{"compound": "oxygen-deficient, lanthanum-doped HfO2 in the polar Pca21 structure (compensating vacancies on 1.56% of O sites, dopants on 6.25% of cation sites and filling adjacent cation layers one by one along the c axis)", "system": "fully relaxed Hf30La2O63 supercell, single-domain, x_1 along the long axis and x_3 along P, with P referenced to fluorite", "method": "r2SCAN+rVV10", "remark": "not checked against measurements", "elastic constant C11 [GPa]": 377, "elastic constant C22 [GPa]": 384, "elastic constant C33 [GPa]": 367, "elastic constant C23 [GPa]": 126, "elastic constant C13 [GPa]": 108, "elastic constant C12 [GPa]": 149}
{"compound": "perovskite cell of 8 CaTiO3 units with co-substitution of 1 Ca by La and 1 Ti by Sc", "system": "one special quasirandom structure, stress-free", "method": "LDA", "remark": "not checked against measurements; the perovskite cell's tilts and polarity may come from its cation order", "energy with respect to 0.875 CaTiO3 + 0.125 LaScO3 in their perovskite phases [meV per formula unit]": 30.4}
{"compound": "interstitial O atom close to the interface of a-Al2O3 with bixbyite-type In2O3(001)", "system": "at a depth of 0.4 Å in amorphous Al2O3 from interface 2, bonded to 2 Al + 1 In for q = +2 and to 4 Al for q = -2", "method": "HSE06", "remark": "one site in one model; the defect moves or rebonds away from this site; its depth differs with its charge; this method missed its lab check", "isotropic O-17 hyperfine coupling constant of the atom with the largest spin density, charge state -1 [MHz]": -47.2}
{"compound": "amorphous InGaZnO4 with 6.9 OH per nm²", "system": "band of the Ga-O stretch of OH bonded to Ga (one mode per cell) at the reacting site after the step O-H* + SiMe3(NMe2) → O-SiMe3* + HNMe2, 1.2 nm² cell", "method": "rev-vdW-DF2", "remark": "such values missed their lab check in r2SCAN+rVV10; one small patch, and a learned potential made the glass; the product may have lower forms", "ν̃_harm [cm-1]": 587}
{"compound": "sulfur ad-atom on a free-standing InSe sheet one layer thick", "method": "HSE06", "remark": "not checked against measurements", "E_form of the neutral defect relative to bulk α-S [eV]": 1.14}
{"compound": "ethanol vapor adsorbed on unpassivated Ni(100)", "system": "non-dissociative adsorption, θ = 1.04 nm⁻²", "method": "rev-vdW-DF2", "shortest bond from adsorbate O to surface Ni [Å]": 2.15}
{"compound": "Mo2C (dimolybdenum carbide)", "space_group": "Pbcn", "system": "S_{i} diffusion, kick-out configuration with S in place of C at the energy minimum, transport along the fastest axis [001], 1 bar S2 atmosphere, hypothetical dilute solution with no compound forming", "method": "r2SCAN + harmonic transition-state theory", "remark": "not checked against measurements; the lowest interstitial has a host atom off its site, which may take a high barrier to reach; in the undisturbed crystal it would dissolve less, bind to vacancies more strongly and perhaps move faster; one saddle of the network is mostly a move of host atoms, with an assumed prefactor; reaching this path from the most stable site may cost more", "log10 permeability in atoms/(m·s) at 100 °C": -31.3, "log10 permeability in atoms/(m·s) at 400 °C": -9.8, "log10 permeability in atoms/(m·s) at 800 °C": 0.3}
{"compound": "amorphous oxide of Ga and Zn in the atomic ratio 5:1", "system": "O atom (bonded to 3 Ga; 2.23 Å from the defect) at an O vacancy holding one H (charge +1; as H on metal; the missing O was bonded to 3 Ga; nearest metals Ga at 1.9 Å, Ga at 2.0 Å, Ga at 2.3 Å, Ga at 3.4 Å and Ga at 3.4 Å)", "method": "r2SCAN", "remark": "such values missed their lab check; a learned potential made the glass", "¹⁷O NMR quadrupolar coupling parameter C_Q [MHz]": 5.07, "electric field gradient asymmetry parameter": 0.47}